Simulation summary

Li5Mg2Ge (#123) was studied in HSE06, where its atomic volume equals 17.5 Å3/atom.